[r2SCAN+rVV10] non-crystalline Al2O3 with 7.2 surface OH groups per square nanometer, MoO2Br2 adsorbed on a full inhibitor layer of bis(dimethylamino)dimethylsilane (bound by SiMe2(NMe2)2 + H* → SiC4H12N* + C2H7N; 1.8 per nm²), 1.11 nm² cell (remark: one patch of a glass that a learned potential made; the slab has a lower form): shortest distance from the molecule's O to the surface's H = 2.02 Å, shortest distance from the molecule's Mo to the surface's O = 2.03 Å, height of the precursor's Mo above the undisturbed layer's top heavy atom = -1.3 Å, net Bader charge of the adsorbed molecule = -0.22 e
[r2SCAN+rVV10] amorphous SiO2 with 4.1 OH per nm², dicarbonyl(cyclopentadienyl)(ethyl)ruthenium adsorbed, 1.45 nm² cell (remark: one patch of a glass that a learned potential made; the slab has a lower form): shortest distance from the molecule's O to the surface's H = 1.78 Å, net Bader charge of the adsorbed molecule = 0.03 e
[r2SCAN+rVV10] non-crystalline InGaZnO4 with 6.9 surface OH groups per square nanometer, tricarbonyl(trimethylenemethane)ruthenium adsorbed on a full inhibitor layer of (dimethylamino)trimethylsilane (bound by SiMe3(NMe2) + H* → SiC3H9* + C2H7N; 3.4 per nm²), less one molecule per cell,, 1.16 nm² cell (remark: one patch of a glass that a learned potential made; the slab has a lower form): shortest distance from the molecule's O to the surface's H = 2.30 Å, height of the precursor's Ru above the undisturbed layer's top heavy atom = 1.6 Å, net Bader charge of the adsorbed molecule = -0.02 e
[r2SCAN+rVV10] amorphous WO3 with 4.1 OH/nm² (model of the native oxide on W), RuO4 adsorbed, 1.46 nm² cell (remark: one patch of a glass that a learned potential made): shortest distance from the molecule's O to the surface's H = 1.92 Å, net Bader charge of the adsorbed molecule = -0.01 e
[r2SCAN+rVV10] Cu2O(100) with bridging OH at an areal density of 5.6/nm², standing in for copper's native oxide, dicarbonyl(methylcyclopentadienyl)(nitrosyl)molybdenum adsorbed, 1.43 nm² cell: shortest distance from the molecule's O to the surface's H = 2.05 Å, net Bader charge of the adsorbed molecule = -0.01 e
[r2SCAN+rVV10] amorphous MoO3 with an OH density of 4.1 nm⁻², as a model of native Mo oxide, tricarbonyl(cycloheptatriene)molybdenum adsorbed, 1.46 nm² cell (remark: an electron probably moves on adsorption; one patch of a glass that a learned potential made): shortest distance from the molecule's O to the surface's H = 1.89 Å, elongation of the molecule's most stretched Mo-C bond on adsorption = 4 %, net Bader charge of the adsorbed molecule = 0.16 e
[r2SCAN+rVV10] a-Si2N2O surface with 1.7 NH2 nm⁻², 3.4 OH nm⁻² and 3.4 NH nm⁻², MoO2Cl2 adsorbed on a full inhibitor layer of (dimethylamino)trimethylsilane (bound by SiMe3(NMe2) + H* → SiC3H9* + C2H7N; 2.5 per nm²), 1.18 nm² cell (remark: one patch of a glass that a learned potential made; the slab has a lower form): shortest distance from the molecule's O to the surface's H = 2.20 Å, height of the precursor's Mo above the undisturbed layer's top heavy atom = 1.3 Å, net Bader charge of the adsorbed molecule = -0.02 e
[r2SCAN+rVV10] TiN(111) covered by a complete O layer continuing the N sublattice, with H on one third of the O atoms, dicarbonyl(cyclopentadienyl)(ethyl)ruthenium adsorbed, 0.93 nm² cell: shortest distance from the molecule's O to the surface's H = 2.18 Å, net Bader charge of the adsorbed molecule = 0.04 e
[r2SCAN+rVV10] NH2/NH-terminated amorphous Si3N4 (4.3 NH2/nm², 4.3 NH/nm²), W(CO)6 adsorbed, 1.16 nm² cell (remark: one patch of a glass that a learned potential made; the slab has a lower form): shortest distance from the molecule's O to the surface's H = 2.40 Å, net Bader charge of the adsorbed molecule = -0.04 e
[r2SCAN+rVV10] non-crystalline Ta2O5 with 4.7 surface OH groups per square nanometer, MoO2Cl2 adsorbed on a full inhibitor layer of butanethiol (bound by BuSH + OH* → C4H9S* + H2O; 3.1 per nm²), 1.27 nm² cell (remark: one patch of a glass that a learned potential made; the slab has a lower form): shortest distance from the molecule's O to the surface's H = 1.92 Å, shortest distance from the molecule's Cl to the surface's H = 2.13 Å, shortest distance from the molecule's Mo to an inhibitor's S = 2.51 Å, height of the precursor's Mo above the undisturbed layer's top heavy atom = -1.6 Å, net Bader charge of the adsorbed molecule = -0.33 e
[r2SCAN+rVV10] (0001) face of 4H-SiC with a single OH on every outermost silicon, RuO4 adsorbed, 0.98 nm² cell (remark: an electron probably moves on adsorption; on the hexagonally stacked one of this polytype's two terraces): shortest distance from the molecule's O to the surface's H = 2.11 Å, net Bader charge of the adsorbed molecule = -0.02 e